Computed values

| crystal | system | functional | remark | energy of the transition state relative to the neutral passivated site alone and NH3 in the gas [eV] |
|---|---|---|---|---|
| N3≡Ga• dangling bond near the SiO2/Al0.25Ga0.75N polar-face interfaces | 0.6 Å into the Al0.25Ga0.75N from interface 1, the metal face, (0001), of Al0.25Ga0.75N against SiO2, total charge 0, reaction: among the atoms of Ga-H + NH3, a step that breaks Ga-H, Ga-O and N-H and forms Al-N, Al-H, Ga-O and H-H | DFT-HSE06 | one path at one site in one model; a more direct path may be much lower; the H2 is bound to the site; not checked against measurements | 0.41 |